compound & space group & functional & mean Bader basin volume (Sc) [Å³] & mean Bader basin volume (Mg) [Å³] & mean Bader basin volume (O) [Å³] \\
\hline
Sc3MgO & No. 8 & DFT (r2SCAN) & 20.8 & 20.8 & 13.3 \\